{"formula": "bcc Fe", "sg": "Im-3m", "xc": "r2SCAN", "elastic-constant Debye temperature TD [K]": 432.0, "observed": "Debye temperature 467 K (α, bcc)"}